Simulation summary

rev-vdW-DF2//r2SCAN+rVV10 gives the reaction Ti* + 4 F* + SiCl4(g) → Ti vacancy + TiF3Cl(g) + SiFCl3(g) at a top Ti atom (originally bonded to 4 O and 2 F) on fluorinated anatase TiO2(101) carrying 10.3 F/nm² (lateral cell area of 1.16 nm²) (remark: r2SCAN+rVV10 missed its lab check on which materials etch) an overall reaction energy per atom removed of 2.62 eV.
rev-vdW-DF2//r2SCAN+rVV10 predicts that the reaction Al* + 3 F* + 3 Sn(acac)2(g) → Al vacancy + Al(acac)3(g) + 3 SnF(acac)(g) at a top Al atom (originally bonded to 4 F and 2 O) on amorphous form of AlOF (rebuilt surface structure, A_cell = 1.39 nm²) (remark: r2SCAN+rVV10 missed its lab check on which materials etch; one site of one small amorphous model) has an overall reaction energy per atom removed of 2.98 eV.
rev-vdW-DF2//r2SCAN+rVV10 gives the reaction Y* + 3 HCl(g) + 2 CO(g) → Y vacancy holding 3 H + YCl3(CO)2(g) at a top Y atom (originally bonded to 5 O) on bare bixbyite Y2O3(111) (1.94 nm² cell) (remark: not checked against measurements) an overall reaction energy per atom removed of -1.26 eV.
HSE06-D3(BJ)//r2SCAN+rVV10 predicts that the etch reaction MgCl2(s) + 2 CH4(g) → Mg(CH3)2(g) + 2 HCl(g) of bulk solid MgCl2 in R-3m (remark: only r2SCAN+rVV10 has a lab check's verdict) has an overall reaction energy per atom removed of 7.32 eV.
r2SCAN+rVV10 gives the reaction Hf* + 4 Cl* + 3 H(Me2amd)(g) → Hf vacancy + HfCl(Me2amd)3(g) + 3 HCl(g) (Me2amd = N,N'-dimethylacetamidinate) at a top Hf atom (originally bonded to 4 O and 3 Cl) on chlorinated (-111) facet of m-HfO2 carrying 9.2 Cl per square nanometre (lateral cell area of 1.31 nm²) (remark: this method missed its lab check on which materials etch; includes the strain of a crowded layer; may include a rearrangement of the surface) an overall reaction energy per atom removed of 1.99 eV.
RPBE//r2SCAN+rVV10 gives the reaction Ni* + 2 Cl* + pyridine(g) → Ni vacancy + NiCl2(py)(g) (py = pyridine) at a top Ni atom (originally bonded to 5 Cl) on NiCl2(10-14) (lateral cell area of 1.44 nm²) (remark: not checked against measurements) an overall reaction energy per atom removed of 0.52 eV.
ωB97M-V//r2SCAN+rVV10 predicts that the etch reaction CoCl2(s) + 2 pyridine(g) → CoCl2(py)2(g) (py = pyridine) of bulk solid CoCl2 in R-3m (remark: only r2SCAN+rVV10 has a lab check's verdict) has an overall reaction energy per atom removed of -0.20 eV.
r2SCAN+rVV10 gives the reaction Mn* + 2 Cl* + Hhfac(g) → Mn vacancy + MnCl(hfac)(g) + HCl(g) at a top Mn atom (originally bonded to 5 Cl) on MnCl2(10-14) (1.58 nm² cell) (remark: this method missed its lab check on which materials etch) an overall reaction energy per atom removed of 2.63 eV.
rev-vdW-DF2//r2SCAN+rVV10 gives the etch reaction LaF3(s) + 3 HCOOH(g) → La(HCOO)3(g) + 3 HF(g) of bulk LaF3 in P-3c1 (remark: only r2SCAN+rVV10 has a lab check's verdict) an overall reaction energy per atom removed of 3.89 eV.
r2SCAN+rVV10 gives the reaction Sc* + 3 HCOOH(g) → Sc vacancy holding 3 H + Sc(HCOO)3(g) at a top Sc atom (originally bonded to 5 O) on bare bixbyite Sc2O3(111) (1.67 nm² cell) (remark: this method missed its lab check on which materials etch; the last uptake includes an O atom's return to its site) an overall reaction energy per atom removed of -0.61 eV.
ωB97M-V//r2SCAN+rVV10 gives the reaction Al* + 3 F* + 2 Hacac(g) → Al vacancy + AlF(acac)2(g) + 2 HF(g) at a top Al atom (originally bonded to 5 F) on α-AlF3(11-20) (1.39 nm² cell) (remark: r2SCAN+rVV10 missed its lab check on which materials etch) an overall reaction energy per atom removed of 2.88 eV.
RPBE//r2SCAN+rVV10 predicts that the reaction Al* + 3 F* + PMe3(g) → Al vacancy + AlF3(PMe3)(g) at a top Al atom (originally bonded to 3 O and 3 F) on surface-fluorinated α-Al2O3(0001), 15.3 F nm⁻² (lateral cell area of 1.37 nm²) (remark: not checked against measurements) has an overall reaction energy per atom removed of 1.14 eV.
RPBE//r2SCAN+rVV10 predicts that the reaction Mg* + 2 F* + 2 HCOOH(g) → Mg vacancy + Mg(HCOO)2(g) + 2 HF(g) at a top Mg atom (originally bonded to 5 F) on MgF2(110) (lateral cell area of 1.58 nm²) (remark: r2SCAN+rVV10 missed its lab check on which materials etch) has an overall reaction energy per atom removed of 3.76 eV.
RPBE//r2SCAN+rVV10 gives the etch reaction GaF3(s) + H(Me2amd)(g) → GaF2(Me2amd)(g) + HF(g) (Me2amd = N,N'-dimethylacetamidinate) of bulk solid GaF3 in R-3c (remark: only r2SCAN+rVV10 has a lab check's verdict) an overall reaction energy per atom removed of 0.63 eV.
rev-vdW-DF2//r2SCAN+rVV10 predicts that the reaction In* + 3 F* + 3 Zn(C2H5)2(g) → In vacancy + In(C2H5)3(g) + 3 ZnF(C2H5)(g) at a top In atom (originally bonded to 6 F) on InF3(01-12) (lateral cell area of 1.17 nm²) (remark: r2SCAN+rVV10 missed its lab check on which materials etch) has an overall reaction energy per atom removed of 3.22 eV.
RPBE//r2SCAN+rVV10 gives the reaction In* + 3 CH3SH(g) → In vacancy holding 3 H + In(SCH3)3(g) at a top In atom (originally bonded to 5 O) on bare (111) facet of bixbyite-structured In2O3 (lateral cell area of 1.78 nm²) (remark: r2SCAN+rVV10 missed its lab check on which materials etch) an overall reaction energy per atom removed of -0.63 eV.
ωB97M-V//r2SCAN+rVV10 predicts that the reaction Ga* + 3 F* + SiI4(g) → Ga vacancy + GaF2I(g) + SiFI3(g) at a top Ga atom (originally bonded to 3 F and 2 O) on fluorinated β-Ga2O3(010) with 11.6×10¹⁴ F/cm² (lateral cell area of 1.37 nm²) (remark: r2SCAN+rVV10 missed its lab check on which materials etch; the surface is metastable, as it has a lower form) has an overall reaction energy per atom removed of 3.69 eV.
rev-vdW-DF2//r2SCAN+rVV10 gives the reaction Hf* + 4 F* + Al(CH3)3(g) → Hf vacancy + HfF3(CH3)(g) + AlF(CH3)2(g) at a top Hf atom (originally bonded to 6 F) on amorphous form of HfOF2 (lateral cell area of 1.39 nm²) (remark: r2SCAN+rVV10 missed its lab check on which materials etch; one site of one small amorphous model) an overall reaction energy per atom removed of 2.36 eV.
r2SCAN+rVV10 gives the etch reaction Cu(s) + 2 Htfac(g) → Cu(tfac)2(g) + H2(g) (tfac = trifluoroacetylacetonate) of elemental Cu in bulk form in Fm-3m an overall reaction energy per atom removed of 0.96 eV.
RPBE//r2SCAN+rVV10 gives the reaction Hf* + 4 F* + 3 Zn(C2H5)2(g) → Hf vacancy + HfF(C2H5)3(g) + 3 ZnF(C2H5)(g) at a top Hf atom (originally bonded to 6 F) on HfF4(100) (lateral cell area of 1.52 nm²) (remark: r2SCAN+rVV10 missed its lab check on which materials etch) an overall reaction energy per atom removed of 4.43 eV.
rev-vdW-DF2//r2SCAN+rVV10 gives the reaction Ni* + 2 F* + Hacac(g) → Ni vacancy + NiF(acac)(g) + HF(g) at a top Ni atom (originally bonded to 5 F) on NiF2(110) (lateral cell area of 1.20 nm²) (remark: r2SCAN+rVV10 missed its lab check on which materials etch) an overall reaction energy per atom removed of 3.41 eV.
RPBE//r2SCAN+rVV10 gives the reaction Cu* + 2 Cl* + 2 Hacac(g) → Cu vacancy + Cu(acac)2(g) + 2 HCl(g) at a top Cu atom (originally bonded to 4 Cl) on CuCl2(001) (lateral cell area of 1.67 nm²) (remark: r2SCAN+rVV10 missed its lab check on which materials etch; a lower magnetic state may exist; its electronic state is in doubt) an overall reaction energy per atom removed of 1.45 eV.
RPBE//r2SCAN+rVV10 predicts that the etch reaction ZnCl2(s) + 2 HCOOH(g) → Zn(HCOO)2(g) + 2 HCl(g) of bulk solid ZnCl2 in Pna21 (remark: only r2SCAN+rVV10 has a lab check's verdict) has an overall reaction energy per atom removed of 1.49 eV.
rev-vdW-DF2//r2SCAN+rVV10 predicts that the reaction Sn* + 4 F* + 3 Sn(acac)2(g) → Sn vacancy + SnF(acac)3(g) + 3 SnF(acac)(g) at a top Sn atom (originally bonded to 6 F) on SnF4(001) (lateral cell area of 1.65 nm²) (remark: r2SCAN+rVV10 missed its lab check on which materials etch) has an overall reaction energy per atom removed of 2.46 eV.
RPBE//r2SCAN+rVV10 predicts that the reaction Sr* + 2 F* + CH4(g) → Sr vacancy + SrF(CH3)(g) + HF(g) at a top Sr atom (originally bonded to 7 F) on SrF2(111) (1.29 nm² cell) (remark: r2SCAN+rVV10 missed its lab check on which materials etch) has an overall reaction energy per atom removed of 7.71 eV.
HSE06-D3(BJ)//r2SCAN+rVV10 predicts that the etch reaction ScF3(s) + HBr(g) → ScF2Br(g) + HF(g) of bulk solid ScF3 in Pm-3m (remark: only r2SCAN+rVV10 has a lab check's verdict) has an overall reaction energy per atom removed of 3.70 eV.
ωB97M-V//r2SCAN+rVV10 gives the reaction Cd* + 2 F* + HCl(g) → Cd vacancy + CdFCl(g) + HF(g) at a top Cd atom (originally bonded to 7 F) on CdF2(111) (1.50 nm² cell) (remark: r2SCAN+rVV10 missed its lab check on which materials etch) an overall reaction energy per atom removed of 3.84 eV.
HSE06-D3(BJ)//r2SCAN+rVV10 predicts that the etch reaction ZrF4(s) + 3 H(Me2amd)(g) → ZrF(Me2amd)3(g) + 3 HF(g) (Me2amd = N,N'-dimethylacetamidinate) of bulk solid ZrF4 in C2/c (remark: only r2SCAN+rVV10 has a lab check's verdict) has an overall reaction energy per atom removed of 3.59 eV.
r2SCAN+rVV10 predicts that the etch reaction LaCl3(s) + 2 NH3(g) → LaCl3(NH3)2(g) of bulk solid LaCl3 in P63/m has an overall reaction energy per atom removed of 1.19 eV.
ωB97M-V//r2SCAN+rVV10 gives the etch reaction ZnF2(s) + HCl(g) → ZnFCl(g) + HF(g) of bulk solid ZnF2 in P42/mnm (remark: only r2SCAN+rVV10 has a lab check's verdict) an overall reaction energy per atom removed of 2.04 eV.
rev-vdW-DF2//r2SCAN+rVV10 gives the reaction Zr* + 4 HCOOH(g) → Zr vacancy holding 4 H + Zr(HCOO)4(g) at a top Zr atom (originally bonded to 6 O) on bare monoclinic ZrO2(-111) (1.33 nm² cell) (remark: r2SCAN+rVV10 missed its lab check on which materials etch) an overall reaction energy per atom removed of -1.39 eV.
HSE06-D3(BJ)//r2SCAN+rVV10 predicts that the etch reaction CuCl(s) + NH3(g) → Cu(NH2)(g) + HCl(g) of bulk solid CuCl in F-43m (remark: only r2SCAN+rVV10 has a lab check's verdict) has an overall reaction energy per atom removed of 4.07 eV.